compound & symmetry & system & theory & remark & result \\
\hline
first transition state in the aqueous cleavage of the Si-H bond of SiH(SiH3)2-H (a cluster model of silicon) by F⁻ & - & 2 further explicit waters, etchant at 1 mol/L, associative path; at this point: Si-F forms & B3LYP-D4/C-PCM & - & internuclear distance of the scissile Si–H bond to the leaving group 1.486 angstrom; imaginary frequency (absolute value) 93 1/cm; Si-F distance (forming bond) 2.150 angstrom; angle between the incoming and leaving groups at the reaction center 82 ° \\
gas-phase ligand exchange Mo(N(CH3)2)4 + BH3 → MoH(N(CH3)2)3 + BH2N(CH3)2 & - & - & transition-state theory with Eckart tunneling on r²SCAN-D4//ωB97X-D3(BJ) & not checked against measurements; in ωB97M-V at 300 °C it's limited by collisions, so only an upper bound; needs a change of spin, so may be far slower; overstated, as the saddle lies below the reactants & log10 of the singlet-channel high-pressure limiting rate coefficient in cm³ molecule⁻¹ s⁻¹ at 100 °C -9.2; log10 of the singlet-channel high-pressure limiting rate coefficient in cm³ molecule⁻¹ s⁻¹ at 200 °C -9.2; log10 of the singlet-channel high-pressure limiting rate coefficient in cm³ molecule⁻¹ s⁻¹ at 300 °C -9.1; log10 of the singlet-channel high-pressure limiting rate coefficient in cm³ molecule⁻¹ s⁻¹ at 400 °C -9.1 \\
Sc-substituted wurtzite AlN (33.3% of all cation sites) with neighboring c-plane cation layers filled one by one & - & unstrained Al32Sc16N48 supercell & r²SCAN+rVV10 & - & cell length a 3.231 angstrom; lattice constant c 5.140 angstrom \\
gas-phase dissociation GaMeCl⁻ → GaMe + Cl⁻ & - & - & ωB97M-V//ωB97X-D3(BJ) & not checked against measurements & ΔE_diss(0 K) 1.21 eV \\
polar orthorhombic (Pca21) HfO2 with Al on 12.5% of the cation sites and compensating vacancies on 3.12% of the O sites, with the dopants filling adjacent cation planes in turn, normal to the polar phase's c axis & - & stress-free, Hf28Al4O62 cell, uniform polarization reversal with oxygen crossing the cation planes, through Pbcm & LDA & not checked against measurements & ΔEsw (switching barrier) 115.5 meV per formula unit; relative energy of the reversed state (initial state = 0, dopants not redistributed) -0.1 meV per formula unit; half of the polarisation reversal 2P_s along the c-axis 73.4 μC/cm² \\
Bi2Te3-type In2Te3 & R-3m & r2SCAN structure & r²SCAN with spin–orbit coupling + Boltzmann transport with a constant mean free path & the same calculation in r2SCAN missed its lab check; without dispersion, so weakly bound layers or chains may lie too far apart; so anisotropic that a polycrystal's value can lie far from the mean & apparent charge-carrier density from the modulus of the mean Hall constant at 295 K 0.747 ×10²² cm⁻³; Hall mobility at 295 K divided by the mean free path in nm 1.46 cm²/(V s) \\
unsupported ultrathin film of rutile-phase SnO2 (P42/mnm) consisting of 4 cation planes parallel to (110) & - & 2×1 cell, with 2 × (O replaced by 2 F) on each face per 43 Å² cell & r²SCAN+rVV10 & not checked against measurements & out-of-plane distance between metal-ion layers 1 and 2, numbered from each free surface and averaged over the two 3.350 angstrom; out-of-plane distance between metal-ion layers 2 and 3, numbered from each free surface and averaged over the two 3.358 angstrom \\
second transition state in the aqueous cleavage of the Si-Si bond of SiH2(OH)-Si(SiH3)3 (a cluster model of silicon) by water & - & 3 further explicit waters, in pure water, direct path with no adduct; at this point: H transfer & ωB97M-V/SMD//B3LYP-D4 & - & q_IAO(central Si) 1.39 e; IAO-derived partial atomic charge on the Si being displaced -0.41 e \\
diamond (C) & - & substitutional zinc, q = +1, 2S = 3, no scattering by free electrons or holes & r²SCAN + T-matrix and Boltzmann transport & this method missed its lab check on dopants that give free carriers; leaves out scattering by the defect's spin or reorientation & phonon thermal conductivity at 300 K and a defect density of 1 × 10¹⁷ cm⁻³ 2320 W/mK; lattice component of the thermal conductivity at 300 K with 1 × 10¹⁸ defects per cm³ 2180 W/mK; kL (300 K, defect conc. 1e19 cm⁻³) 1570 W/mK; κph (T = 300 K, N_def = 1 × 10²⁰ cm⁻³) 587 W/mK \\
methylated a-SiO2 (SiOCH model) with 2.8 Si-CH3 and 1.4 OH per nm² & - & trimethoxy(propyl)silane adsorbed, supercell area of 1.45 nm² & r²SCAN+rVV10 & one patch of a glass that a learned potential made; the slab may have a lower form & nearest-neighbour distance from the molecule's O to surface H 1.65 angstrom; total Bader charge of the adsorbed molecule 0.04 e \\
low-density a-InGaZnO4 (ρ = 5.53 g/cm³) & - & O atom (bonded to 2 Ga and 1 Zn; 2.89 Å from the defect) at interstitial H (charge -1; as H on metal; nearest metals Ga at 1.5 Å, Ga at 2.5 Å, Ga at 2.6 Å, Zn at 3.2 Å and Ga at 3.4 Å) & r²SCAN & not checked against measurements; a learned potential made the glass; usually not the lowest form at this charge; includes a lasting rearrangement of the glass; without the cell's charged background, about 0.2 eV higher per unit of positive charge; with the core hole its sign may differ & O 1s binding energy shift without final-state effects, relative to the O average in the defect-free film 0.13 eV; initial-state contribution to the O 1s binding energy shift, referenced to the same atom with no defect present 0.03 eV \\
TiBr3 adsorbed on Al-terminated γ-TiAl(110) & - & - & detailed balance with unit sticking on r²SCAN+rVV10//rev-vdW-DF2 & the same calculation in rev-vdW-DF2 missed its lab check on binding energies; the energy of spin polarization is rev-vdW-DF2's; the slab's lower magnetic state isn't used & log10(k_des/s⁻¹) at 200 °C -11.1; log10(k_des/s⁻¹) at 300 °C -6.1; log10(k_des/s⁻¹) at 400 °C -2.6 \\
O-covered Ru(0001) at a coverage of 4.0 O atoms/nm², starting from the clean surface & - & removal of one surface atom as RuO3(g), cell area 0.76 nm² & rev-vdW-DF2//r²SCAN+rVV10 & not checked against measurements; an upper bound & minimum removal energy over the sites sampled, any ligands coming from the surface 9.75 eV \\
Zr(NMe2)4 adsorbed on Si(100)-(2×1), with one F on each dimer atom & - & coverage 0.85 per nm², intact & ωB97M-V//r²SCAN+rVV10 & not checked against measurements; at best metastable, as a reacted form is lower in r2SCAN+rVV10 & adsorption energy, defined as E(adsorbate/surface) − E(surface) − E(free adsorbate) -1.68 eV \\
polar orthorhombic (Pca21) Hf0.5Zr0.5O2 with In on 12.5% of the cation sites and compensating vacancies on 3.12% of the O sites & - & stress-free, one quasi-random Hf14Zr14In4O62 cell, uniform polarization reversal with the polar and spacer layers swapping roles & HSE06 on r²SCAN+rVV10 geometries & not checked against measurements & ΔEsw (switching barrier) 40.8 meV per formula unit \\
gas-phase reaction Bi(OiPr)3 → Bi(OH)(OiPr)2 + propene & - & - & transition-state theory on ωB97M-V//PBE0-D3(BJ) & not checked against measurements & log10[k∞(200 °C)/s⁻¹] -13.5; log10[k∞(300 °C)/s⁻¹] -8.6; log10[k∞(400 °C)/s⁻¹] -5.2 \\
HfO2/SiO2/strained-Si0.75Ge0.25(001) stack (Si in-plane lattice parameter) & - & Si atom (bonded to 3 O at 1.61 to 1.66 Å and 1 Si at 2.52 Å; 1.2 Å from the defect's centre; 2.4 Å into the amorphous SiO2 from the Si0.75Ge0.25/SiO2 interface at the channel's upper face) at an O vacancy (charge 0; 2.2 Å into the amorphous SiO2 from the Si0.75Ge0.25/SiO2 interface at the channel's upper face) in a stack & HSE & one small model of the interface; the alloy is an ordered stand-in & ground-state IAO charge of Si 1.39 e \\
adsorbed C2H2 on Rh(111) with preadsorbed CHC at 3.0 per nm² & - & A = 1.01 nm² & rev-vdW-DF2 & - & adsorbate net charge from Bader charge analysis -0.30 e; ΔWF on adsorption -0.29 eV; maximum harmonic vibrational wavenumber of the adsorbate 3020 1/cm \\
fluorine-terminated m-ZrO2(-111) with a F surface density of 18.0 nm⁻² & - & reaction ZrCl3* + F* + HCl(g) → ZrCl4* + HF(g) at a top Zr atom (originally bonded to already come out onto the surface, 6.4 Å from its site, and has 6 F), rebuilt surface, 1.33 nm² simulation cell & RPBE//r²SCAN+rVV10 & not checked against measurements; a state may be metastable; the surface has many rebuilt forms, and lower ones may exist; the surface is metastable, as it has a lower form & ligand uptake energy (negative = exothermic) 0.83 eV \\
reaction AlCpI2* → AlI2* + (Cp)* on Al/Rh-terminated RhAl(110) & - & - & RPBE//rev-vdW-DF2 & close to its periodic image, so may depend on the cell's size; the barrier may be far too high, as the path may not begin at the reactant's lowest pose; only an estimate, as no saddle converged & activation energy from the adsorbed reactant 1.10 eV; transition-state energy referenced to the vapor-phase reactant 0.12 eV \\
InGaZnO4 (R3m) with [Si_In] = 7.7×10²⁰ cm⁻³ (6.25% of all In sites) & - & layered Ga/Zn ordering, periodically repeated neutral impurities, r2SCAN lattice of the pure host crystal, spin-orbit coupling not included & r²SCAN & not checked against measurements & EF relative to the CB edge (undoped host, rigid bands, equal number of added electrons) 1.000 eV; N(EF) of the undoped host with rigid bands filled to the same electron concentration 1.5e+21 per eV per cm³ \\
AbA/CaC/AcA-stacked 3-layer WSe2 & - & bottom-up stacking notation, uppercase anions & HSE06-D3(BJ) on r²SCAN+rVV10 geometries & not checked against measurements & ΔV (top vacuum − bottom vacuum) 44.7 mV; 2D polarization Pz (+z upward, normal to the layers) 0.396 pC/m \\
YAG (Y3Al5O12) & Ia-3d & C on Y's site & DD-RSH-CAM & this method missed its lab check & highest thermodynamically stable charge state 1 e \\
the aqueous reaction HF + Si(OH)(OSiH3)(NHSiH3)2 → SiH3(OH) + SiF(OH)(NHSiH3)2 & - & undissociated molecules at 1 mol/L in pure water, no explicit solvent & LC-ωPBE-D3(BJ)/SMD//B3LYP-D4 & checked against only a few measurements; the continuum hydrates HF too weakly & reaction free energy at 25 °C -25.5 kJ/mol \\
amorphous Si2N2O with 1.7 NH2, 3.4 OH and 3.4 NH per nm² & - & etch step (*NH)2(*O)SiF + HF(g) → (*NH)2SiF2 + *OH (HF breaking the Si-O back bond), at the Si that starts bonded to F at 1.59, O at 1.64, N at 1.69 and N at 1.71 Å, whose 1.64 Å bond breaks, 1.18 nm² cell & r²SCAN+rVV10 & one patch of a glass that a learned potential made; one site of one small amorphous model; the surface is metastable, as it has a lower form & Si-F distance at the transition state (a bond that the reaction forms) 2.00 Å; O-H distance at the transition state (a bond that the reaction forms) 1.07 Å; scissile F–H bond length in the transition structure 1.37 angstrom; scissile Si–O bond length in the transition structure 1.84 angstrom; lower bound on the imaginary frequency of the transition state 421 1/cm \\
gas-phase reaction Ag(nacnac) → Ag + nacnac & - & nacnac: N,N'-dimethyl-2,4-pentanediiminato & PBE0-D3(BJ) & - & length of the Ag-N bond to the dissociating ligand before dissociation 2.121 angstrom; total Wiberg-Mayer bond order to the dissociating ligand 0.69; net charge on the dissociating ligand in the undissociated reactant from Bader analysis -0.54 e; bond snapping energy (electronic, unrelaxed fragments) 258 kJ/mol \\
4H-SiC & - & zinc dopant on a carbon site, 4H polytype, hexagonal carbon site, q = +1, 3 unpaired spins & r²SCAN & - & Zn–Si distance to the 3 nearest Si neighbors 2.19 angstrom; spring constant along the Zn–Si axis for each of the 3 nearest Si atoms 11.4 eV/Å²; d(Zn–Si) for the 4th nearest Si atom 2.20 angstrom; Zn–Si stretching force constant for the 4th nearest Si atom 10.5 eV/Å² \\
OH-terminated amorphous HfO2 (6.7 OH nm⁻²) & - & reaction O-H* + Hf(MeCp)2Me2 → O-Hf(MeCp)Me2* + MeCpH (Hf(MeCp)2Me2 = dimethylbis(methylcyclopentadienyl)hafnium) at a full inhibitor layer of aniline (bound by aniline + OH* → C6H6N* + H2O; 4.2 per nm²), less one molecule per cell,, 1.19 nm² surface unit cell, gas-phase pressure of 10 Pa & transition-state theory on ωB97M-V//r²SCAN+rVV10 & not checked against measurements; a surface atom is drawn up, over an unknown barrier; an unconfirmed saddle; one patch of a glass that a learned potential made; with estimated vibrations & log10(k/s⁻¹) from the adsorbed state at 250 °C -18.0 \\
neutral loss of CoCl(OH) from rearranged gaseous CoCl2(OH)⁺ yielding Cl⁺ & - & - & ωB97M-V//ωB97X-D3(BJ) & not checked against measurements; unsure, as CCSD(T) disagrees & ΔE_diss(0 K) 4.47 eV \\
gas-phase reaction InH2Et → InH + C2H6 & - & - & CCSD(T)//PBE0-D3(BJ) & not checked against measurements & ΔH(298 K) of reaction -39.3 kJ/mol \\
β-Si3N4(10-10) slab terminated by 4.5 NH2 and 4.5 NH per square nanometer of surface & - & Hf atom (in Cl3Hf; bonded to 3 Cl, and to 2 N of the surface) of the adsorbed product of the step N-H* + HfCl4 → N-HfCl3* + HCl, adsorbate coverage of 0.76 per nm² & r²SCAN ΔSCF on r²SCAN+rVV10 geometries & not checked against measurements; the product may have lower forms; less sure, as electrons probably drifted into a level that the hole pulls down; less sure for a transition metal in a compound & hafnium 4f7/2 core-electron binding energy shift (ΔCEBE) from Hf bonded to 4 Cl in gaseous HfCl4 -3.11 eV; final-state effect on the Hf 4f7/2 core-electron binding energy shift from Hf bonded to 4 Cl in gaseous HfCl4 -1.19 eV \\
bare TiN(100) & - & etch step HF(g) → F (on 1 Ti) + H (on 1 N) (HF splitting its H-F bond, starting over Ti and N), 1.16 nm² cell & rev-vdW-DF2//r²SCAN+rVV10 & not checked against measurements & reaction energy from the separated reactants to the product -1.08 eV \\